compound  case  theory  result
gaseous AlF3(thf)⁻  doublet, rearranged, anion of: trifluoro(tetrahydrofuran)aluminium  ωB97X-D3(BJ)  d$_{min}$(Al–F) 1.703 angstrom; Al-O internuclear distance 1.752 angstrom
gaseous AlF3(SMe2)⁺  doublet, in loosely held pieces, cation of: (dimethyl sulfide)trifluoroaluminium  ωB97X-D3(BJ)  d$_{min}$(Al–F) 1.624 angstrom; Al-S internuclear distance 4.382 angstrom